{"formula": "tetragonal SiO2(100) surface", "sg": "I41/amd, no. 141", "case": "thickness t = 7.0 Å", "xc": "PBE", "E_vac − E_VBM [eV]": 7.11, "measured": "SiO2 (amorphous): ionisation energy 9.4 eV"}
{"formula": "tetragonal TiS2(110) surface", "sg": "I-42d, no. 122", "case": "thickness t = 5.7 Å", "xc": "PBE", "remark": "doubtful: the cells may differ in a second way, such as a distortion that only some of them made, so their differences needn't come from the stated change", "E_vac − E_VBM [eV]": 6.53}
{"formula": "tetragonal Ag2InAlSe4(100) surface", "sg": "I-4, no. 82", "case": "thickness t = 15.0 Å", "xc": "PBEsol", "E_vac − E_VBM [eV]": 5.77}
{"formula": "Si3N4", "case": "(0001)-oriented slab, ≈7 Å thick, N → As substitution at the outermost N sites", "xc": "PBE+D3(BJ)", "E_vac − E_VBM [eV]": 5.33}